At the r²SCAN level, the NbPt3 (114) surface (I4/mmm) shows a surface energy of 2.26 J/m2.